Calculated properties

LiCoSO4F in P-1, No. 2 was studied in r2SCAN, where its computed largest gap near EF equals 1.700 eV and its computed ε(lowest unoccupied) − ε(highest occupied) equals 1.700 eV.
Within HSE06, an indium-on-tantalum substitution (In_Ta) in Ba2LaTaO6 in C2/m, No. 12 (sublattice concentration 1/4) (remark: doubtful: a hybrid seldom loses a moment, so this one has probably kept a false state from its start) is found to have a computed largest gap near EF of 4.637 eV, a computed ε(lowest unoccupied) − ε(highest occupied) of 0.000 eV, a total spin moment per cell of 0.001 μB and a largest local spin magnetic moment μ_spin of 0.027 μB.
Within PBEsol, a neutral zinc-on-titanium antisite defect (Zn_Ti) in HfTi2Zn3 in P4/mmm, No. 123 (24-atom supercell, referenced to the pure elements) is found to have a defect formation energy of 0.5 eV.
Within HSE12s, LaZn5Ga2 in Immm, No. 71 is found to have a DOS near EF (about ±0.4 eV) of 0.244 states/eV per atom.
Within r2SCAN, Mo substituting for Si in SrSiO3 in Pm-3m (1 in 8) is found to have a total spin moment per cell of 2 μB.
Within r2SCAN, a ruthenium-on-aluminum substitution (Ru_Al) in chalcopyrite CuAlSe2 in I-42d, No. 122 (sublattice concentration 1/10) is found to have an a of 5.562 Å, a lattice constant c of 11.15 Å, a mean distance between the dopant and its 4 nearest neighbours of 2.413 Å and a change in average atomic volume of -0.185 %.
a (010)-oriented Sc2Ru3Al surface in Cmmm, No. 65 (thickness t = 6.6 Å) was studied in PBEsol+SOC (remark: doubtful), where its DOS near EF (about ±0.2 eV) equals 1.198 states/eV per atom.
Ta substituting for Ge in Ni2Ge in P63/mmc (25% Ta) was studied in r2SCAN+SOC, where its DOS near EF (about ±0.4 eV) equals 0.624 states/eV per atom.
BaAg2VS4 in I222, No. 23 was studied in PBEsol, where its a equals 6.447 Å, its cell length b equals 6.988 Å and its lattice constant c equals 7.940 Å.
a (010)-oriented In2Ga2As3Sb surface in Cm, No. 8 (thickness t = 10.6 Å) was studied in r2SCAN, where its ionisation energy equals 5.0 eV.
Within SCAN, In2NbVO8 in I-4, No. 82 is found to have a harmonic mean of the directional hole effective masses of 1.897 m_e.
Within r2SCAN+SOC, a tin-on-indium substitution (Sn_In) (site 1 of 4) in Mg2In9Ga in P4/mmm, No. 123 (with 11.1% tin) is found to have a DOS near EF (about ±0.4 eV) of 0.468 states/eV per atom.
TiNb2Zn6 in P6/mmm was studied in PBEsol, where its min. optical phonon freq. at Γ (imag. as negative) equals 103.3 1/cm.
A neutral indium-on-strontium antisite defect (In_Sr) (12-fold site) in Sr9In3O2 in P-3m1, No. 164 (28-site supercell) was studied in rev-vdW-DF2, where its DOS near EF (about ±0.4 eV) equals 0.758 states/eV per atom.
Within HSE06, SrIrIn6 in Pmma, No. 51 is found to have a DOS near EF (about ±0.4 eV) of 0.254 states/eV per atom.
Within r2SCAN, a cadmium-on-aluminum substitution (Cd_Al) (site 2 of 2) in TiNb2Ru6Al3 in C2/m, No. 12 (sublattice concentration 1/6) is found to have a DOS near EF (about ±0.4 eV) of 0.564 states/eV per atom.
Within r2SCAN, TiSn3S4Se4 in C2 is found to have an a of 12.88 Å, a cell length b of 7.516 Å and a lattice constant c of 7.427 Å.
Within vdW-DF-cx, a neutral strontium-site vacancy (V_Sr) in SrNi2Ge in P63/mmc, No. 194 (32-atom supercell, referenced to the pure elements) (remark: doubtful: it includes the strain energy of another functional's geometry) is found to have a defect formation energy of 3.1 eV.
a (010)-oriented Sc5BiTe4 surface in Immm, No. 71 (thickness t = 5.8 Å) was studied in LDA, where its DOS near EF (about ±0.2 eV) equals 0.803 states/eV per atom.
PtNiCu3 in Imm2, No. 44 was studied in LDA (remark: doubtful: it includes the strain energy of another functional's geometry), where its ΔHf equals 0.0 eV per atom.
Within rVV10, a titanium-on-tungsten substitution (Ti_W) in 2H-WTe2 (with 5.56% titanium) (remark: doubtful) is found to have a total spin moment per cell of 0.500 μB and a largest local spin magnetic moment μ_spin of 0.114 μB.
Within HSE06, MgCdS2 in Pmc21, No. 26 is found to have an a of 4.100 Å, a cell length b of 7.079 Å, a lattice constant c of 6.628 Å, a ρ_calc of 3.467 g/cc, an average nearest-neighbor distance of 2.475 Å and a shortest interatomic contact of 2.450 Å.
Within HSE06, a neutral iridium-site vacancy (V_Ir) (next to 12 Ir) in ZrIr7 in Fm-3m, No. 225 (32-site supercell) is found to have a DOS near EF (about ±0.4 eV) of 0.500 states/eV per atom.
Within r2SCAN, a (11-20)-oriented PdAu2 surface in R-3m, No. 166 (thickness t = 5.7 Å) is found to have a computed VBM–CBM gap of 0.0 eV.
Within r2SCAN, Ba3CoC4 in P-1, No. 2 is found to have a DOS near EF (about ±0.4 eV) of 0.409 states/eV per atom.
The (100) surface of Rh4Ni3Ge in I4/mmm (7.6 Å film) was studied in r2SCAN (remark: doubtful), where its E_surf equals 2.1 J/m^2.
Within r2SCAN, the (110) surface of Y3CuO6 in P-1 (11.5 Å film) is found to have an ionisation energy of 5.8 eV.
A freestanding sheet of SnTeS4 in Pmn21, No. 31 (N = 4 layers) was studied in TPSS (remark: doubtful), where its me* equals 0.44 m_e.
Within SOGGA, CaNiSi2 in Cmcm, No. 63 is found to have a DOS near EF (about ±0.4 eV) of 0.333 states/eV per atom.
Zr3AlC in Cmcm, No. 63 was studied in TASK, where its DOS near EF (about ±0.4 eV) equals 0.570 states/eV per atom.
Within HSE06, a (100)-oriented PbFCl-type GdOCl surface (thickness t = 3.9 Å) is found to have a computed VBM–CBM gap of 6.1 eV.
Within MS-B86bl, ScMn2Al5 in I4/mmm, No. 139 is found to have a DOS near EF (about ±0.4 eV) of 0.463 states/eV per atom, a spin polarisation in the vicinity of the Fermi level of -20.78 % and a largest local spin magnetic moment μ_spin of 2.738 μB.